Computed values

At the r²SCAN level, Sn-119 Mossbauer data on SrAg2GaSn (Imm2) shows a tin isomer shift referenced to SnO2 or CaSnO3 of 1.96 mm/s, a quadrupolar splitting for Sn of 0.65 mm/s, a V_zz at the Sn nucleus of -7.56 ×10²¹ V/m² and an asymmetry parameter of the electric field gradient at Sn of 0.48.